DFT results

GGA-PBE gives ordered Mg0.5Zn0.5O (space group P4/mmm) a m_e* of 0.24 m₀.